Simulation summary

[LAK] Sn3SiS4Te4 in P1: mean electron mass = 0.58 m_e
[HSE06+D3(BJ)] ZrBrCl in R3m, sheet, 1 layer: mean electron mass = 0.84 m_e